Computed values

[WC] Al3Cr (space group No. 194), (0001) slab, 4.5 Å film: theoretical E_gap = 0.00 eV
[r2SCAN+SOC] BaS3Sc2 (space group No. 164), (11-20) slab, 5.7 Å film: theoretical E_gap = 0.00 eV
[HSE06 hybrid DFT] NbTi8 (space group No. 139), (001) slab, 8.0 Å film: theoretical E_gap = 0.00 eV
[r2SCAN meta-GGA] AuBaNiSn2, (100)-oriented film, about 9 Å thick (on the ordered crystal's own axes), with Si for the outermost Sn: theoretical E_gap = 0.00 eV
[r2SCAN meta-GGA] HfMg3N6Ti2 (space group No. 12): theoretical E_gap = 0.86 eV
[DFT (PBEsol)] In3MgY4 (space group No. 139), (100) slab, 13.1 Å film: theoretical E_gap = 0.00 eV
[HSE06+D3] AsMgSe3 (space group No. 148): theoretical E_gap = 2.48 eV
[rVV10] Ge3Mg4Sr (space group No. 123): theoretical E_gap = 0.00 eV